When a Ru atom (bonded to 4 C, and to 2 Si and 2 Ti of the surface) of intact adsorbed RuCp2 on clean C54-TiSi2(001) (surface coverage 0.64 nm⁻²) is calculated with r2SCAN+rVV10 (remark: the thin slab distorts; the surface is metastable, as it has a lower form; partly dissociated, with a bond stretched by over 18%; a bond of the surface opens), the smallest bonded Ru–C distance is 2.16 Å, the maximum bond distance r_max(Ru–C) is 2.50 Å, the shortest Ru–Si bond length to the surface is 2.27 Å, the max. Ru-Si bond length (adsorbate-substrate) is 2.29 Å, the shortest Ru–Ti bond length to the surface is 2.65 Å and the max. Ru-Ti bond length (adsorbate-substrate) is 3.01 Å.